Computed values

| compound | symmetry | case | functional | remark | mean electron mass [m_e] | observed |
|---|---|---|---|---|---|---|
| GeH2Br2 | C2/c | - | r²SCAN+D3(BJ)-ATM | - | 0.62 | - |
| NaK3ZrSe2S2 | Cmm2 | - | PBEsol | - | 0.77 | - |
| tetragonal CH₄N₂O | P4̄2₁m, tetragonal | at a pressure of 3 GPa | rVV10 | - | 0.73 | - |
| monoclinic arsenic(III) chloride | P2₁/c, monoclinic | at a pressure of 8 GPa | rev-vdW-DF2 | - | 1.21 | - |
| orthorhombic ScBiO₄ | Cmmm, orthorhombic | at a pressure of 4 GPa | GLLB-SC | - | 0.34 | - |
| orthorhombic Cd₂ZnSSe₂ | Cmc2₁, orthorhombic | - | vdW-DF-cx | - | 0.10 | - |
| cesium silver bismuth chloride double perovskite | - | -2.25% equibiaxial strain in (001), other strain components zero | r2SCAN | - | 0.38 | - |
| LT-TiPtGe | - | uniaxial [110] strain of -0.75% | LDA | doubtful | 0.50 | - |
| C6H8N2O2S | P21/c | - | vdW-DF-C09 | doubtful | 1.98 | - |
| trigonal AlIn₅P₆ | P31m, trigonal | - | PBEsol | - | 0.08 | - |
| ZnTe | P6422 | -3% biaxial strain in the (10-10) plane, other dimensions held | PBEsol | - | 0.07 | unstrained ZnTe (F-43m): electron mass = 0.124 m_e |
| monoclinic strontium metatantalate | C2/m, monoclinic | (100) biaxial strain, ε = +1% | HSE06 | - | 1.10 | - |
| Cs2PbHgCl6 | Fm-3m | -2.4% uniaxial strain along [111] | MS2 | doubtful | 0.29 | - |
| orthorhombic HfO₃ | Cmcm, orthorhombic | - | MS0 | - | 0.92 | - |
| NaAlSiTe4 | I-4 | - | rSCAN | - | 1.77 | - |
| trigonal ordered Mg₀.₃₇₅Zn₀.₆₂₅S₀.₇₅Se₀.₂₅ | P3m1, trigonal | - | PBEsol | - | 0.19 | - |
| orthorhombic Cu₃AgTiTe₄ | I222, orthorhombic | (001) biaxial strain, ε = -0.8% | r2SCAN | - | 0.82 | - |
| scheelite-type calcium molybdate | I4₁/a, tetragonal | - | r²SCAN+rVV10 | - | 2.76 | - |
| KTaO3 | Pm-3m | -2% biaxial strain in the (110) plane | r2SCAN | - | 0.41 | KTaO3 (Pm-3m): electron mass = 0.5 m_e (density-of-states, degenerate n-type, Schottky barrier tunnelling) |
| orthorhombic ordered La₂S₀.₅Se₂.₅ | Immm, orthorhombic | - | EV93 | - | 0.58 | - |
| C4H8CuN2O4 | P21/c | at 6 GPa | rVV10 | doubtful | 2.60 | - |
| monoclinic C₂H₁₂Ga₂N₂ | P2₁/c, monoclinic | - | HSE06+D3(BJ) | - | 1.17 | - |
| monoclinic ordered MgHf₀.₅Zr₀.₅N₂ | P2/m, monoclinic | - | r2SCAN | doubtful | 0.37 | - |
| monoclinic C₇H₆Bi₂ | P2₁, monoclinic | - | MS0 | doubtful | 3.52 | - |
| tetragonal ordered Sn₀.₅Ge₀.₅O₂ | I4₁/amd, tetragonal | - | SCAN+rVV10 | - | 0.20 | - |
| Ga4Te2SeS | R3m | - | TASK | doubtful | 0.25 | - |
| orthorhombic CAuClSe | Cmcm, orthorhombic | (010) biaxial strain, ε = -1% | rVV10 | doubtful | 0.98 | - |
| trigonal MgCd₃Zn₂Te₆ | P3m1, trigonal | - | TASK | - | 0.22 | - |
| NaSrHfNbO6 | F-43m | +3% biaxial strain in the (001) plane, other dimensions held | r2SCAN | - | 0.57 | - |
| orthorhombic Li₆TaBiO₈ | Fmm2, orthorhombic | uniaxial strain ∥ [010]: -3%, transverse dimensions constant | r2SCAN | - | 1.13 | - |
| triclinic HgGaBr₄ | P1̄, triclinic | - | HSE06+D3(BJ) | - | 1.07 | - |
| CO2 | P42/mnm | at 1 GPa | HSE06+D3 | - | 0.71 | - |